- Sc-Zr-Ni compound ScZr2Ni2 (P4/mbm, #127), (100) facet, 10.9-Å-thick slab: r2SCAN meta-GGA mean NN distance 2.583 Å, film thickness (nucleus to nucleus) 8.976 Å, shortest interatomic distance d_min 2.511 Å
- Mg-Zn compound Mg5Zn (P4/mmm, #123), (110) facet, 6.7-Å-thick slab: r2SCAN meta-GGA mean NN distance 2.928 Å, film thickness (nucleus to nucleus) 4.603 Å, shortest interatomic distance d_min 2.758 Å